Calculated properties

HSE03 predicts that the (112̄0) facet of SnZr₄C₂Se (space group P6̄m2) (5.1 Å slab) has a work function of 3.38 eV. HSEsol predicts that a free-standing 2D crystal of NbS₂ (space group P6̄m2) (number of layers: 4) has a density of states N(E) averaged over approximately EF ± 0.2 eV of 0.740 states/eV per atom. LDA gives RhYGe (space group Pnma) a density of states N(E) averaged over approximately EF ± 0.4 eV of 0.546 states/eV per atom. HSE12s+SOC gives the (110) surface of Heusler HfNi2Al (space group Fm-3m) (10.6 Å film) a density of states N(E) averaged over approximately EF ± 0.2 eV of 0.444 states/eV per atom. PBEsol gives ordered PbCd₃Se₂Te₀.₅S₁.₅ (space group Fmm2) a formation enthalpy of -0.46 eV atom⁻¹. HSE06 gives Cl_S in Pd₃LaS₄ (space group Pm3̄n) (1-in-16 replacement) a theoretical HOMO-LUMO gap of 0.000 eV. r²SCAN+rVV10 gives a sheet of GeSe (space group R-3m) (2 layers) a mh* (harmonic average over directions) of 0.260 m0. HSE06 predicts that Si substituting for B in NaBC (space group P63/mmc) (1 in 18) has a theoretical maximum bandgap in the neighbourhood of the Fermi energy of 1.388 eV and a theoretical HOMO-LUMO gap of 0.000 eV. PBEsol gives V₂NbTa₃N₃ (space group P1) a formation enthalpy of -1.05 eV atom⁻¹. r²SCAN+D3(BJ) predicts that a neutral Se vacancy (site 4 of 8) in Hf2ZrTiSe8 (space group P3m1) (36-atom cell) has an average outward breathing displacement of the defect's nearest neighbours of 0.307 Å and a max. displacement of host atoms of 0.328 Å. HSE06 gives the (010) surface of Rb2Li2PbO4 (space group C2/m) (5.1 Å film) a theoretical energy gap of 0.00 eV. r²SCAN predicts that the (110) surface of Pt3Ag5 (space group P4/mmm) (4.0 Å film) has a γ_surf of 1.43 J m-2. r²SCAN+D3(BJ) gives ordered Mg₀.₂Cd₀.₂Hg₀.₆S (space group R3m) a V/N of 24.8 A^3/atom. CAM-B3LYP predicts that Cl substituting for Se in Sn3SeTe2 (space group P-3m1) (1 in 4) (remark: doubtful) has a total magnetic moment per cell of 1 Bohr magnetons. HSE06 predicts that Ga₂Mo₂C (space group P6₃/mmc) has an elastic stiffness constant C33 of 399.1 GPa, an elastic stiffness constant C44 of 93.72 GPa and a Poisson's ratio (Hill) of 0.255. HSE06 gives ordered In₀.₂₅Ga₀.₅Al₀.₂₅P (space group P1) a theoretical maximum bandgap in the neighbourhood of the Fermi energy of 2.026 eV and a theoretical HOMO-LUMO gap of 2.026 eV. MGGAC predicts that InAgPdHf (space group F4̄3m) has a density of states N(E) averaged over approximately EF ± 0.2 eV of 0.362 states/eV per atom and a mean magnitude of the group velocity on the Fermi surface of 5.430 10⁵ m/s. PBEsol predicts that neutral V_Po in ZnRb₂Po₂ (space group Ibam) (supercell size: 30 atoms, reference: pure elements) has a formation energy E_f of 2.13 eV. HSE06 predicts that the (100) surface of Ca2Pb (space group Pnma) (18.4 Å film) has an electron affinity (EA) of 2.28 eV. r²SCAN predicts that the (100) facet of Al₄CoGd₂Ge₂ (space group I4/mmm) (4.1 Å slab) has a work function of 3.62 eV. PBEsol predicts that Sn₂NiMg (space group Cmmm) has a lowest zone-centre optic mode frequency (negative when imaginary) of 73.17 cm⁻¹. PBEsol+D3 gives Ba2SrAlO (space group P4/mmm) (remark: doubtful: the cell and its end members may not have kept one structure) an excess enthalpy over a mechanical mixture of Pm3̄m Ba₃AlO and Pm3̄m Sr₃AlO of 0.644 meV/atom. PBEsol gives ordered In₀.₄Ga₀.₆Sb (space group I4̄m2) a V/N of 30.9 A^3/atom. r²SCAN predicts that the (110) surface of NiCu4 (space group I4/m) (4.0 Å film) has a γ_surf of 1.98 J m-2. r²SCAN+D3(BJ) predicts that the (110) facet of AgKCsSb (space group Ama2) (5.1 Å slab) has a theoretical direct gap Eg,dir of 0.362 eV. PBEsol gives Cl_Se (site 2 of 2) in ordered CdS₀.₅Se₀.₅ (space group P1̄) (1-in-9 replacement) a lattice parameter a of 3.893 Å, a b-axis length of 7.809 Å, a c-axis lattice parameter of 8.731 Å, a doped-site bond distance d_avg, averaged over the 6 nearest neighbours of 2.877 Å and a volumetric strain based on volume per atom of 0.207 %. HSE06 predicts that Pb_Ga in GaAg₂ScS₄ (space group I4̄) (1-in-5 replacement) (remark: doubtful: it includes the strain energy of another functional's geometry) has an energy of substitution of 2.09 eV. SCAN+rVV10 predicts that MnMgTeSe (space group Pmm2) has a theoretical energy gap of 1.28 eV. HSE06 gives Fe_Ir in BiGaIr₂Nb₂ (space group Fdd2) (1-in-8 replacement) a theoretical HOMO-LUMO gap of 0.000 eV, a total magnetic moment per cell of 1 Bohr magnetons and a largest on-site spin moment of 2.259 Bohr magnetons. PBEsol gives Na_Zn in chalcopyrite SnZnAs₂ (space group I4̄2d) (1-in-8 replacement) (remark: doubtful) a total magnetic moment per cell of 0.112 Bohr magnetons and a largest on-site spin moment of 0.011 Bohr magnetons. r²SCAN+rVV10 gives the (110) facet of CoRhMgSi (space group F4̄3m) (8.2 Å slab) (remark: doubtful: it includes the strain energy of another functional's geometry) a γ_surf of 1.86 J m-2. r²SCAN gives a neutral Mg-on-Cd antisite in MgCdTe2 (space group Pmn21) (32-atom cell, from the pure elements) a formation energy E_f of -0.99 eV.